Computed values

Within DFT (r2SCAN), SiO2 (P3121) (α-quartz structure, in shear on (0001) along [-12-10], other stresses relaxed) (remark: the indices depend on the axes' setting, which may be turned 180° about c from the usual one; past the peak, where the crystal may have given way; past the first instability in r2SCAN) is found to have a true shear stress τ at γ = 14.9% of 7.18 GPa.
Ir (Fm-3m) (in shear on (001) along [110], other stresses relaxed) was studied in DFT-PBEsol (remark: past the first instability in r2SCAN), where its true shear stress τ at γ = 10.5% equals 26.3 GPa, its true shear stress τ at γ = 14% equals 31.7 GPa, its true shear stress τ at γ = 17.5% equals 33.8 GPa and its true shear stress τ at γ = 21% equals 32.8 GPa.
Within RPBE, an ordered alloy with O substituting for 1 of 16 Si atoms in Si (Fd-3m) ((111)[11-2] shear deformation of neutral Imm2-Si15O, remaining stresses relaxed to zero) (remark: the cell distorts with no load, and only one orientation of that was followed) is found to have a true shear stress τ at γ = 1.4% of 0.59 GPa, a true shear stress τ at γ = 3.5% of 1.42 GPa, a true shear stress τ at γ = 7% of 2.71 GPa, a true shear stress τ at γ = 10.5% of 3.86 GPa, a true shear stress τ at γ = 14% of 4.84 GPa and a true shear stress τ at γ = 17.5% of 5.59 GPa.
Within DFT (r2SCAN), Si2W (I4/mmm) (C11b phase, pure shear stress on the (001) plane in the [100] direction) is found to have a true shear stress τ at γ = 21% of 38.4 GPa.
Within DFT (r2SCAN), Rh (Fm-3m) (under (111)[11-2] shear, all other stress components relaxed) is found to have a true shear stress τ at γ = 1.4% of 1.99 GPa, a true shear stress τ at γ = 3.5% of 4.77 GPa, a true shear stress τ at γ = 7% of 8.68 GPa, a true shear stress τ at γ = 10.5% of 11.4 GPa, a true shear stress τ at γ = 12.2% of 12.1 GPa and a true shear stress τ at γ = 14% of 12.4 GPa.
LiNbO3 (R3c) (LiNbO3-type structure, in shear on (01-12) along [01-1-1], other stresses relaxed) was studied in DFT-PBEsol, where its true shear stress τ at γ = 1.4% equals 1.03 GPa, its true shear stress τ at γ = 3.5% equals 2.55 GPa, its true shear stress τ at γ = 7% equals 4.97 GPa, its true shear stress τ at γ = 10.5% equals 7.25 GPa, its true shear stress τ at γ = 12.2% equals 8.23 GPa and its true shear stress τ at γ = 14% equals 9.08 GPa.
Within DFT (r2SCAN), CSi (P6_3mc) (4H phase, sheared along [1-100] on (0001), remaining stresses zero) is found to have a true shear stress τ at γ = 21% of 29.7 GPa, a true shear stress τ at γ = 24.5% of 32.4 GPa, a true shear stress τ at γ = 28% of 34.3 GPa, a true shear stress τ at γ = 28.9% of 34.4 GPa and a true shear stress τ at γ = 29.3% of 34.0 GPa.
Within RPBE, Ta (Im-3m) (in shear on (112) along [11-1], other stresses relaxed) (remark: the structure may change to another form before the highest stress) is found to have a true shear stress τ at γ = 28% of 11.2 GPa, a true shear stress τ at γ = 31.5% of 12.1 GPa, a true shear stress τ at γ = 35% of 12.8 GPa, a true shear stress τ at γ = 38.5% of 13.2 GPa, a true shear stress τ at γ = 42% of 13.3 GPa and a true shear stress τ at γ = 45.5% of 12.9 GPa.
Within RPBE, Ni (Fm-3m) (in shear on (001) along [100], other stresses relaxed) is found to have a true shear stress τ at γ = 17.5% of 4.56 GPa.
An ordered alloy with Si on 1 of 2 Ge sites in Ge (Fd-3m) (neutral GeSi cell of symmetry F-43m, in shear on (111) along [11-2], other stresses relaxed) was studied in DFT-PBEsol, where its true shear stress τ at γ = 21% equals 5.74 GPa, its true shear stress τ at γ = 24.5% equals 5.80 GPa, its true shear stress τ at γ = 28% equals 5.91 GPa, its true shear stress τ at γ = 29.8% equals 5.96 GPa, its true shear stress τ at γ = 31.5% equals 5.91 GPa and its true shear stress τ at γ = 33.2% equals 5.68 GPa.
Within RPBE, Fe (Im-3m) (under (110)[1-10] shear, all other stress components relaxed) (remark: functionals differ widely for this metal) is found to have a true shear stress τ at γ = 1.4% of 0.83 GPa, a true shear stress τ at γ = 3.5% of 1.99 GPa, a true shear stress τ at γ = 7% of 3.59 GPa, a true shear stress τ at γ = 10.5% of 5.11 GPa, a true shear stress τ at γ = 14% of 6.43 GPa and a true shear stress τ at γ = 15.8% of 6.85 GPa.
MgO (Fm-3m) (under (111)[11-2] shear, all other stress components relaxed) was studied in RPBE, where its true shear stress τ at γ = 1.4% equals 1.32 GPa, its true shear stress τ at γ = 3.5% equals 3.34 GPa, its true shear stress τ at γ = 7% equals 6.71 GPa, its true shear stress τ at γ = 10.5% equals 9.96 GPa, its true shear stress τ at γ = 14% equals 12.9 GPa and its true shear stress τ at γ = 17.5% equals 15.6 GPa.
Mo (Im-3m) (under (123)[11-1] shear, all other stress components relaxed) was studied in RPBE, where its true shear stress τ at γ = 1.4% equals 1.74 GPa, its true shear stress τ at γ = 3.5% equals 4.34 GPa, its true shear stress τ at γ = 7% equals 8.32 GPa, its true shear stress τ at γ = 10.5% equals 11.5 GPa, its true shear stress τ at γ = 14% equals 13.9 GPa and its true shear stress τ at γ = 17.5% equals 15.3 GPa.
Within RPBE, OZn (P6_3mc) (hexagonal wurtzite, shear plane (0001), shear direction [1-100], cell otherwise free to deform) is found to have a true shear stress τ at γ = 21% of 6.67 GPa, a true shear stress τ at γ = 24.5% of 7.37 GPa, a true shear stress τ at γ = 28% of 7.90 GPa, a true shear stress τ at γ = 31.5% of 8.26 GPa, a true shear stress τ at γ = 33.5% of 8.33 GPa and a true shear stress τ at γ = 35% of 8.30 GPa.
InP (F-43m) (sheared along [11-2] on (111) with all other stress components relaxed to a constant 2 GPa hydrostatic tension, stress and strain in excess of their hydrostatic values) was studied in DFT-PBEsol, where its true shear stress τ at γ = 42% equals 4.16 GPa.
Ti (P6_3/mmc) (under (0001)[1-100] shear, all other stress components relaxed) was studied in RPBE (remark: in r2SCAN the structure is unstable, or nearly so, even before it's strained; sensitive to the electronic smearing), where its true shear stress τ at γ = 1.4% equals 0.63 GPa, its true shear stress τ at γ = 3.5% equals 1.57 GPa, its true shear stress τ at γ = 7% equals 3.01 GPa, its true shear stress τ at γ = 10.5% equals 4.19 GPa, its true shear stress τ at γ = 14% equals 5.06 GPa and its true shear stress τ at γ = 17.5% equals 5.45 GPa.
Within DFT-PBEsol, Al (Fm-3m) (in shear on (111) along [11-2], other stresses relaxed) (remark: past the first instability in r2SCAN) is found to have a true shear stress τ at γ = 17.5% of 3.29 GPa, a true shear stress τ at γ = 19.5% of 3.36 GPa, a true shear stress τ at γ = 21% of 3.31 GPa, a true shear stress τ at γ = 22.8% of 3.20 GPa and a true shear stress τ at γ = 24.5% of 3.00 GPa.
Within RPBE, AsGa (F-43m) (under (110)[1-10] shear, all other stress components relaxed) is found to have a true shear stress τ at γ = 42% of 5.94 GPa and a true shear stress τ at γ = 45.5% of 5.74 GPa.
Within RPBE, Au (Fm-3m) (in shear on (110) along [1-10], other stresses relaxed) (remark: so low a stress is rough, and there may be a later peak) is found to have a true shear stress τ at γ = 1.4% of 0.13 GPa, a true shear stress τ at γ = 3.5% of 0.32 GPa, a true shear stress τ at γ = 7% of 0.56 GPa, a true shear stress τ at γ = 10.5% of 0.69 GPa, a true shear stress τ at γ = 12.2% of 0.72 GPa and a true shear stress τ at γ = 14% of 0.73 GPa.
Cu (Fm-3m) (in shear on (001) along [110], other stresses relaxed) was studied in DFT (r2SCAN), where its true shear stress τ at γ = 1.4% equals 1.28 GPa, its true shear stress τ at γ = 3.5% equals 3.13 GPa, its true shear stress τ at γ = 7% equals 5.86 GPa, its true shear stress τ at γ = 10.5% equals 7.94 GPa and its true shear stress τ at γ = 14% equals 9.27 GPa.
Ru (P6_3/mmc) (sheared along [1-100] on the (0001) plane with hydrostatic pressure held at 8 GPa, remaining stresses relaxed, stress and strain referenced to the hydrostatically compressed crystal) was studied in RPBE, where its true shear stress τ at γ = 1.4% equals 2.70 GPa, its true shear stress τ at γ = 3.5% equals 6.67 GPa, its true shear stress τ at γ = 7% equals 12.6 GPa, its true shear stress τ at γ = 10.5% equals 16.4 GPa, its true shear stress τ at γ = 12.2% equals 17.3 GPa and its true shear stress τ at γ = 14% equals 16.9 GPa.
Within DFT-PBEsol, NTa (P-6m2) (WC prototype, fully relaxed shear in the (0001)[2-1-10] slip system) (remark: past the first instability in r2SCAN) is found to have a true shear stress τ at γ = 17.5% of 35.6 GPa, a true shear stress τ at γ = 21% of 38.5 GPa, a true shear stress τ at γ = 24.5% of 39.6 GPa, a true shear stress τ at γ = 26.2% of 38.8 GPa and a true shear stress τ at γ = 28% of 37.3 GPa.
NbN (Fm-3m) (in shear on (111) along [11-2], other stresses relaxed) was studied in DFT-PBEsol (remark: in r2SCAN the structure is unstable, or nearly so, even before it's strained), where its true shear stress τ at γ = 11.4% equals 12.6 GPa, its true shear stress τ at γ = 12.2% equals 11.9 GPa and its true shear stress τ at γ = 14% equals 12.2 GPa.
CaF2 (Fm-3m) (CaF2-type, under pure shear stress on (111) along [11-2]) was studied in DFT-PBEsol (remark: past the first instability in r2SCAN), where its true shear stress τ at γ = 28% equals 7.46 GPa.